First-principles data

DFT (r2SCAN) predicts that a Cr dopant on a vanadium site in V2GaC in P63/mmc (1 out of 16) has a mean density of states in a window of roughly ±0.4 eV centred on E_F of 0.576 states/eV per atom.
DFT (LDA) gives the (010) ScZr5N6 surface in C2/m (14.5 Å thick) (remark: doubtful: it includes the strain energy of another functional's geometry) a specific surface energy of 3.23 J/m².
r2SCAN+SOC predicts that Ta3W2Mo in Cmmm has a mean density of states in a window of roughly ±0.4 eV centred on E_F of 0.737 states/eV per atom.
hybrid DFT (HSE06) gives the (100) surface of FeRh2Co in I-4m2 (7.3 Å film) (remark: doubtful: it includes the strain energy of another functional's geometry) a specific surface energy of 2.04 J/m².
DFT (r2SCAN) predicts that a neutral vacancy on the Se sublattice (site 4 of 4) in NaCr5Se8 in C2/m (supercell of 28 atoms) (remark: doubtful: the cells may differ in a second way, such as a distortion that only some of them made, so their differences needn't come from the stated change) has a greatest distance moved by any host atom of 1.033 Å.
PBEsol+D3 predicts that the (010) surface of Mg2Cd2ZnS5 in Cm (8.0 Å film) (remark: doubtful: it includes the strain energy of another functional's geometry) has a specific surface energy of 0.74 J/m².
DFT (r2SCAN) gives substitutional Si in hexagonal close-packed nickel (1 out of 36) an a-axis length of 2.445 Å, a c-axis lattice parameter of 4.061 Å, a mean distance between the dopant and its 12 nearest neighbours of 2.441 Å and a per-atom volume change ΔV/V_0 of -0.133 %.
r2SCAN+D3(BJ) gives a Nb dopant on a Sb site (6-fold site) in YSb4Te7 in P-3m1 (1 out of 12) (remark: doubtful: it includes the strain energy of another functional's geometry) an energy of substitution of 0.25 eV.